{"compound": "ordered W0.5Mo0.5O3", "system": "2D slab, uniaxial strain of +1% parallel to the shortest primitive vector", "method": "rev-vdW-DF2", "remark": "doubtful", "VBM depth below vacuum [eV]": 8.17}
{"compound": "GaBNSb", "space_group": "Pmm2", "method": "DFT-PBE", "V/N [Å³/atom]": 17.9}
{"compound": "Al4NPAs2", "space_group": "R3m", "method": "PET-OMat-S (machine-learned potential)", "V/N [Å³/atom]": 19.4}
{"compound": "ordered GaSe0.75S0.25", "space_group": "P3m1", "system": "(0001) plane strained biaxially by -2.4%", "method": "PBE+D3(BJ)", "a [Å]": 3.639, "lattice parameter c [Å]": 15.95, "crystal density [g/cc]": 4.973, "average distance from each atom to its closest neighbor [Å]": 2.418, "shortest Ga–X distance (X in the first shell) [Å]": 2.357, "longest center-to-vertex distance in the Ga coordination polyhedron [Å]": 2.442}
{"compound": "Sr3MgCoO6", "space_group": "R-3c", "system": "ferromagnetic", "method": "PBEsol+U", "magnetization M [μB per atom]": 0.45}
{"compound": "Fe2Pt3Pd3", "space_group": "P-4m2", "method": "DFT-PBE", "N(E) within ~0.2 eV of EF [states/eV per atom]": 1.039, "DOS spin polarization near EF [%]": -37.64, "maximum atom-resolved spin moment [μ_B]": 3.271}
{"compound": "IrRh2", "space_group": "P-3m1", "system": "-2.4% biaxial strain in the (0001) plane", "method": "PW91", "N(E) within ~0.2 eV of EF [states/eV per atom]": 1.163}
{"compound": "Mn3Co3AsP2", "space_group": "P-6", "method": "DFT-PBEsol", "V/N [Å³/atom]": 11.3}
{"compound": "MgGeSb2", "space_group": "Pna21", "system": "-1% biaxial strain in the (001) plane", "method": "r2SCANh", "calculated band gap Eg [eV]": 0.98}
{"compound": "SrHfO3", "space_group": "P4/mbm", "method": "DFT (LDA)", "a [Å]": 5.660, "lattice parameter c [Å]": 4.104, "crystal density [g/cc]": 7.936, "average distance from each atom to its closest neighbor [Å]": 2.155, "lab value": "SrHfO3 (perovskite): density = 7.74 g/cm³ (from unit-cell volume)"}
{"compound": "CaCdGe", "space_group": "P-62m", "method": "DFT-PBEsol", "remark": "doubtful", "N(E) within ~0.2 eV of EF [states/eV per atom]": 0.115}
{"compound": "PdAuAgIn", "space_group": "F-43m", "method": "DFT (LDA)", "a [Å]": 6.421, "crystal density [g/cc]": 13.20, "average distance from each atom to its closest neighbor [Å]": 2.780, "shortest Ag–X distance (X in the first shell) [Å]": 2.780, "longest center-to-vertex distance in the Ag coordination polyhedron [Å]": 2.780}